DFT results

diffusion of Fe through the fcc Al lattice; PBEsol (remark: the same calculation in r2SCAN missed its lab check); migration barrier of the Fe_Al–V_Al complex 1.50 eV; migration barrier of the Fe interstitial or interstitialcy 1.20 eV